Simulation summary

compound & space group & method & result \\
\hline
Th$_{2}$Ta$_{6}$O$_{19}$ & P6$_{3}$/mcm & r2SCAN+SOC & valence spin splitting 0.00 meV; valence spin splitting coefficient α 0.00 eV Å; conduction spin splitting 0.00 meV; conduction spin splitting coefficient α 0.00 eV Å \\
Ba$_{5}$PdO & C2/c & r2SCAN meta-GGA & mean Bader basin volume (Ba) 56.0 Å³; mean Bader basin volume (Pd) 53.3 Å³; mean Bader basin volume (O) 20.2 Å³ \\
Mg$_{2}$CdSeS$_{2}$ & Cmc2$_{1}$ & r2SCAN+rVV10 & bulk over shear modulus 3.27; longitudinal sound speed 4.86 km/s; transverse sound speed 2.27 km/s; mean sound speed 2.55 km/s; Debye temperature 262 K; minimum lattice thermal conductivity 0.62 W/(m K) \\
BaRh$_{2}$SnAs & I4mm & r2SCAN meta-GGA & mean Bader basin volume (Ba) 27.6 Å³; mean Bader basin volume (Rh) 19.9 Å³; mean Bader basin volume (Sn) 27.8 Å³; mean Bader basin volume (As) 21.8 Å³ \\
Sr$_{3}$Zn$_{4}$ & Immm & r2SCAN meta-GGA & elastic constant (C11) 50.5 GPa; elastic constant (C12) 23.5 GPa; elastic constant (C13) 27.8 GPa; elastic constant (C22) 34.6 GPa; elastic constant (C23) 23.4 GPa; elastic constant (C33) 34.6 GPa \\
C16H13Cl2FN2OS & P-1 & r2SCAN+rVV10 & mean Bader basin volume (F) 15.9 Å³ \\
K$_{2}$CoBr$_{6}$ & R$\bar{3}$m & r2SCAN+U+rVV10 & volume 28 Å³ per atom \\
Y8GeTe4S3 & R-3m & r2SCAN+rVV10 & mean Bader basin volume (Y) 16.4 Å³; mean Bader basin volume (Ge) 33.8 Å³; mean Bader basin volume (Te) 39.2 Å³; mean Bader basin volume (S) 28.3 Å³ \\
C$_{9}$H$_{12}$CuN$_{4}$O$_{4}$ & P$\bar{1}$ & r2SCAN+rVV10 & electrons per atom (filled shells, Cu 3d) 9.3; band centre from the valence band top (filled shells, Cu 3d) -2.02 eV; electrons per atom (filled shells, C 2p) 2.6; band centre from the valence band top (filled shells, C 2p) -5.24 eV; electrons per atom (filled shells, O 2p) 4.9; band centre from the valence band top (filled shells, O 2p) -3.53 eV \\
LaAu(CO$_{3}$)$_{2}$ & C2/c & r2SCAN meta-GGA & energy of formation -1.9 eV per atom \\
Lu$_{2}$GeO$_{5}$ & P2$_{1}$/c & GW (G₀W₀@r2SCAN) & theoretical least direct gap 6.27 eV; quasiparticle weight at valence top 0.78; quasiparticle weight at conduction bottom 0.84; theoretical band gap with spin-orbit coupling 6.11 eV; theoretical least direct gap with spin-orbit coupling 6.11 eV \\
stannite CFTS & - & r2SCAN meta-GGA & nearest neighbours (Cu–S) 2.30 Å; nearest neighbours (Fe–S) 2.32 Å; nearest neighbours (Sn–S) 2.45 Å \\
C$_{28}$H$_{28}$MnN$_{6}$O$_{12}$ & P$\bar{1}$ & r2SCAN+rVV10 & energy above hull 161 meV/atom; cohesive energy 5.07 eV/atom; density 1.67 g/cm³ \\
K$_{5}$AuO$_{2}$I$_{2}$ & Pbam & r2SCAN+rVV10 & electron density of states mass 1.1 m_e; effective density of conduction states at 300 K 2.7e+19 per cm³; distance to the next conduction band 0.15 eV; hole mass 7.2 m_e; hole density of states mass 15 m_e; effective density of valence states at 300 K 1.4e+21 per cm³ \\
Fe$_{2}$Pt$_{3}$Ag & P4/mmm & r2SCAN meta-GGA & elastic constant (C11) 291 GPa; elastic constant (C12) 111 GPa; elastic constant (C13) 166 GPa; elastic constant (C33) 251 GPa; elastic constant (C44) 76.5 GPa; elastic constant (C66) 40.3 GPa \\
NiPd9In2 & P4/mmm & r2SCAN meta-GGA & nearest neighbours (Ni–Pd) 2.69 Å; nearest neighbours (Pd–Pd) 2.69 Å; nearest neighbours (Pd–In) 2.81 Å \\